Computed values

formula & symmetry & system & method & remark & result \\
\hline
VCoPtPd(100) slab & I-4m2, tetragonal & 9.3 Å film & optB86b-vdW & - & electronic density of states near the Fermi level (within about 0.2 eV) 1.300 states/eV per atom; spin polarization around the Fermi energy -2.67 %; largest atomic spin magnetic moment 0.981 μB \\
SrPdCuAsSb & P4/nmm, tetragonal & - & PBEsol & - & electronic density of states near the Fermi level (within about 0.2 eV) 0.393 states/eV per atom \\
HfTiVSe6 & Cm & sheet, 2 layers & vdW-DF-cx & - & electronic density of states near the Fermi level (within about 0.2 eV) 0.505 states/eV per atom; spin polarization around the Fermi energy 81.03 %; largest atomic spin magnetic moment 1.287 μB \\
Hf₆ZnSn₂ & - & (10-10) thin film, about 13 Å thick (on the ordered crystal's own axes), with In for the outermost Sn & r²SCAN & doubtful: the average over energy may be far from the value at the Fermi level itself, and can even change the other way & electronic density of states near the Fermi level (within about 0.2 eV) 1.141 states/eV per atom \\
Nb₄Sn₃(101) slab & I4/mmm, tetragonal & 3.5 Å film & r²SCAN & - & electronic density of states near the Fermi level (within about 0.2 eV) 0.885 states/eV per atom \\
Mn2Ga2Si & - & (0001) film, about 10 Å thick (on the ordered crystal's own axes), with In for the outermost Ga & HSE06 & - & electronic density of states near the Fermi level (within about 0.2 eV) 0.438 states/eV per atom; spin polarization around the Fermi energy -47.55 %; largest atomic spin magnetic moment 3.493 μB \\
TiPdP(001) slab & Pnma, orthorhombic & 14.6 Å film & HSE06 & - & electronic density of states near the Fermi level (within about 0.2 eV) 0.513 states/eV per atom \\
V₈W & I4/mmm, tetragonal & - & WC & - & electronic density of states near the Fermi level (within about 0.2 eV) 1.551 states/eV per atom \\
Nb₅Ru₆Pd(010) slab & Immm, orthorhombic & 10.1 Å film & HSE06 & - & electronic density of states near the Fermi level (within about 0.2 eV) 0.409 states/eV per atom \\
Sc₄SiTe₃(100) slab & I4/mmm, tetragonal & 11.4 Å film & GAM & - & electronic density of states near the Fermi level (within about 0.2 eV) 0.517 states/eV per atom \\
MgScAu₂(110) slab & Fm-3m, cubic & 9.3 Å film & HSE12s & - & electronic density of states near the Fermi level (within about 0.2 eV) 0.458 states/eV per atom \\
Mg3Ga & Pm-3m & (111) surface, 12.4 Å film & v2-sregTM & doubtful & electronic density of states near the Fermi level (within about 0.2 eV) 0.405 states/eV per atom \\
RuPt3 & - & (110) film, about 10 Å thick ({100} on the underlying cubic axes), with Pd for the outermost Pt & r²SCAN & - & electronic density of states near the Fermi level (within about 0.2 eV) 1.089 states/eV per atom; spin polarization around the Fermi energy 9.09 %; largest atomic spin magnetic moment 1.602 μB \\
Ti₂WB₂ & - & (100) thin film, about 9 Å thick (on the ordered crystal's own axes), with Sc for the outermost Ti & r²SCAN & - & electronic density of states near the Fermi level (within about 0.2 eV) 0.576 states/eV per atom \\
Ca₆Pt₅Au(001) slab & Immm, orthorhombic & 7.3 Å film & HISS & doubtful & electronic density of states near the Fermi level (within about 0.2 eV) 0.219 states/eV per atom \\
XA-type Fe₂CoSi(110) slab & - & 7.8 Å film & HSE06 & doubtful & electronic density of states near the Fermi level (within about 0.2 eV) 0.170 states/eV per atom; spin polarization around the Fermi energy 78.54 % \\
TiIr₂(100) slab & Cmmm, orthorhombic & 5.8 Å film & LDA & - & electronic density of states near the Fermi level (within about 0.2 eV) 1.057 states/eV per atom \\
Mg3Sc4Cu & P4/mmm & (110) surface, 4.6 Å film & PBEsol & - & electronic density of states near the Fermi level (within about 0.2 eV) 1.087 states/eV per atom \\
CrIr₅(110) slab & P4/mmm, tetragonal & 3.8 Å film & PBEsol & - & electronic density of states near the Fermi level (within about 0.2 eV) 1.826 states/eV per atom \\
Ta₄AlSi(100) slab & I422, tetragonal & 6.2 Å film & SOGGA & - & electronic density of states near the Fermi level (within about 0.2 eV) 1.201 states/eV per atom \\
Zr₃TiN₄(100) slab & I4/mmm, tetragonal & 9.0 Å film & optB88-vdW & doubtful & electronic density of states near the Fermi level (within about 0.2 eV) 0.434 states/eV per atom \\
LaRuSi₂(010) slab & P2₁/m, monoclinic & 8.2 Å film & r²SCAN+SOC & - & electronic density of states near the Fermi level (within about 0.2 eV) 0.497 states/eV per atom \\
Ta₄Ru₃Al(110) slab & P4/mmm, tetragonal & 8.5 Å film & r²SCAN+D3(BJ)-ATM & doubtful & electronic density of states near the Fermi level (within about 0.2 eV) 0.493 states/eV per atom \\
ScPd₂Pb(110) slab & Fm-3m, cubic & 4.7 Å film & r²SCAN & - & electronic density of states near the Fermi level (within about 0.2 eV) 0.565 states/eV per atom \\